Crystal  Symmetry  Case  Theory  Result
ordered In0.25Ga0.25Al0.5P  #115  -  GGA-PBEsol  lowest zone-centre optic mode frequency (negative when imaginary) 68.92 cm^-1; lattice thermal conductivity at 300 K, averaged over x, y and z 29.38 W m-1 K-1; 300 K lattice thermal conductivity (LTC) transverse to the c axis 33.61 W m-1 K-1; c-axis lattice thermal conductivity at 300 K 20.94 W m-1 K-1; lattice thermal conductivity (κ_xx + κ_yy + κ_zz)/3 at 300 K with one isotope per element 29.68 W m-1 K-1
Ag3AuNi2  #123  -  optB88-vdW  enthalpy of formation 0.16 eV atom⁻¹
La2AsTe  #123  in the La2AsSe lattice  HSE  DOS within ~0.2 eV of E_F 0.277 states/eV per atom; average Fermi velocity 8.960 10⁵ m/s
NiRh2Co  #119  in the CoRh2Pt lattice  r²SCAN  magnetic moment per atom 1.25 μB/atom